We ran r2SCAN meta-GGA on tetragonal ScMgIrPd (#99) and found that its electronic DOS at the Fermi energy is 0.21 per eV per atom.
When rhombohedral Ba$_4$LuRe$_2$O$_{12}$ (#166) is calculated with r2SCAN meta-GGA, the calculated bandgap energy is 0.0 eV.
We ran r2SCAN meta-GGA on tetragonal RbLiZnS$_2$ (#119) and found that its splitting of the top two valence bands is 0.00 eV.
We ran r²SCAN + spin-orbit coupling on triclinic C$_{16}$H$_{16}$N$_6$O$_{12}$ (#2) and found that its electronic band gap at the r2SCAN+SOC level is 2.17 eV.
We ran r2SCAN meta-GGA on orthorhombic YTi$_3$Bi$_4$ (#69) (remark: metallic, and in good metals electrons carry most of the heat) and found that its K/μ is 1.52, its longitudinal speed of sound is 3.92 km s⁻¹, its transverse acoustic velocity is 2.32 km s⁻¹, its average speed of sound is 2.57 km s⁻¹, its θ$_D$ is 267 K and its κ$_{ph}$,min is 0.58 W/(m K).
We ran r²SCAN+U+rVV10 on Cs3Cu2CdCl9 (C2/m) and found that its E_above_hull is 41 meV/atom and its ρ is 4.07 g/cm³.
We ran r²SCAN+U on monoclinic K$_2$LiNpBr$_6$ (#14) and found that its absolute local spin moment on Np including SOC is 3.65 Bohr magnetons and its total spin moment (SOC included) is 3.88 μB per formula unit.
When monoclinic ScAu (#11) is calculated with r2SCAN meta-GGA, the color coordinate L* is 78, the color coordinate a* is 1, the CIE 1976 b* coordinate is 16 and the C*$_{ab}$ is 16.
When hexagonal perovskite Ba$_3$ZnRu$_2$O$_9$ is calculated with r2SCAN meta-GGA, the bulk elastic modulus is 121 GPa.
We ran r2SCAN meta-GGA on Mg2Ga9Sn (P4/mmm) and found that its width of the energy range where the principal components of Re ε differ in sign is 0.00 eV and its mean imaginary part of the interband dielectric function from 800 to 2500 nm is 119.
We ran r2SCAN meta-GGA on V3Mn2Al3 (Immm) and found that its elastic modulus c$_{44}$ is 135 GPa, its elastic modulus c$_{55}$ is 119 GPa and its elastic modulus c$_{66}$ is 59.0 GPa.
When Tl3ThF7 (#63) is calculated with r2SCAN meta-GGA, the number of electrons in occupied 5f states per Th atom is 0.5, the occupied Th 5f band center relative to the valence band maximum is -3.52 eV, the number of electrons in occupied 2p states per F atom is 5.5 and the occupied F 2p band center relative to the valence band maximum is -3.22 eV.
We ran r2SCAN meta-GGA on YMg4Cu2 (Cmmm) and found that its electronic DOS at the Fermi energy is 0.49 per eV per atom.
When monoclinic PdAuTe$_4$ (#10) is calculated with r²SCAN+rVV10, the avg. Bader charge (Pd) is -0.14 e, the avg. Bader charge (Au) is -0.28 e and the avg. Bader charge (Te) is 0.11 e.
When orthorhombic CsGeF$_5$ (#74) is calculated with r2SCAN meta-GGA, the avg. Bader charge (Cs) is 0.96 e, the avg. Bader charge (Ge) is 2.80 e and the avg. Bader charge (F) is -0.75 e.
We ran r2SCAN meta-GGA on monoclinic Ti$_2$GaGe (#11) and found that its principal EFG component V$_{zz}$ at the Ga site is -3.73 ×10²¹ V/m², its EFG asymmetry parameter η at the Ga site is 0.30, its magnitude of e²qQ/h at the Ga site is 15.4 MHz, its highest Ga NQR frequency is 7.82 MHz, its principal EFG component V$_{zz}$ at the Ge site is -3.33 ×10²¹ V/m² and its EFG asymmetry parameter η at the Ge site is 0.71.
We ran r2SCAN meta-GGA on hexagonal CaMg$_2$Cu$_9$ (#194) and found that its distance between nearest copper atoms is 2.44 Å, its shortest Mg–Cu distance is 2.86 Å and its shortest Ca–Cu distance is 2.88 Å.
We ran r2SCAN meta-GGA on tetragonal SmIr$_4$B$_4$ (#86) (remark: metallic, and in good metals electrons carry most of the heat) and found that its K/μ is 3.08, its longitudinal speed of sound is 5.08 km s⁻¹, its transverse acoustic velocity is 2.42 km s⁻¹, its average speed of sound is 2.72 km s⁻¹, its θ$_D$ is 346 K and its κ$_{ph}$,min is 1.0 W/(m K).
We ran r2SCAN meta-GGA on La2MgIn (Fm-3m) and found that its electronic DOS at the Fermi energy is 0.85 per eV per atom.
We ran r2SCAN meta-GGA on triclinic Na$_2$Cu$_7$O$_2$(SeO$_3$)$_4$Cl$_4$ (#2) and found that its calculated bandgap energy is 1.1 eV.
When monoclinic Ti$_3$Ni$_2$Ir$_2$ (#12) is calculated with r2SCAN meta-GGA, the calculated bandgap energy is 0.0 eV.
When Sr2Pt3Al9 (C2/c) is calculated with r2SCAN meta-GGA, the D(E$_F$) with spin-orbit interaction is 0.17 per eV per atom.
We ran r2SCAN meta-GGA on hexagonal Ba$_2$Ca$_3$Si$_7$ (#189) and found that its mean atoms-in-molecules (AIM) basin volume for Ba is 28.3 Å3, its mean atoms-in-molecules (AIM) basin volume for Ca is 15.0 Å3 and its mean atoms-in-molecules (AIM) basin volume for Si is 27.8 Å3.
We ran r2SCAN meta-GGA on tetragonal Ca$_2$MnIr$_3$Ge$_4$ (#115) and found that its electronic DOS at the Fermi energy is 0.55 per eV per atom.
When hexagonal ZnSc$_4$N$_3$ (#194) is calculated with r2SCAN meta-GGA, the mean atoms-in-molecules (AIM) basin volume for Zn is 26.8 Å3, the mean atoms-in-molecules (AIM) basin volume for Sc is 9.8 Å3 and the mean atoms-in-molecules (AIM) basin volume for N is 14.3 Å3.
We ran r2SCAN meta-GGA on AgBiGe2O6 (C2/c) and found that its electron effective mass m$_n$* (density of states) is 2.0 m0, its effective density of states in the conduction band at room temperature is 7.2e+19 cm^-3, its energy separation to the next conduction band is 0.37 eV, its m$_h$* is 3.6 m0, its hole DOS effective mass is 3.8 m0 and its 300 K effective density of valence-band states N$_V$ is 1.8e+20 cm^-3.
We ran r²SCAN+U on 9R-CsNiF$_3$ and found that its mean atoms-in-molecules (AIM) basin volume for Cs is 31.2 Å3, its mean atoms-in-molecules (AIM) basin volume for Ni is 8.9 Å3 and its mean atoms-in-molecules (AIM) basin volume for F is 13.7 Å3.
When tetragonal Ni$_5$ZnGa$_2$ (#139) is calculated with r2SCAN meta-GGA, the color coordinate L* is 79, the color coordinate a* is 0.00, the CIE 1976 b* coordinate is 7 and the C*$_{ab}$ is 7.
We ran r2SCAN meta-GGA on orthorhombic Li$_3$AuS$_2$ (#72) and found that its bulk elastic modulus is 42 GPa.
When trigonal Ba$_6$Ir$_2$Au (#162) is calculated with r2SCAN meta-GGA, the formation energy is -0.3 eV per atom.
When RbNiThS3 (Cmcm) is calculated with r²SCAN+rVV10, the principal EFG component V$_{zz}$ at the Rb site is -1.38 ×10²¹ V/m², the EFG asymmetry parameter η at the Rb site is 0.97, the magnitude of e²qQ/h at the Rb site is 4.45 MHz, the highest Rb NQR frequency is 2.55 MHz, the principal EFG component V$_{zz}$ at the Ni site is -17.2 ×10²¹ V/m² and the EFG asymmetry parameter η at the Ni site is 0.89.
When monoclinic La$_5$Ir$_2$O$_{12}$ (#12) is calculated with r2SCAN meta-GGA, the bulk elastic modulus is 141 GPa.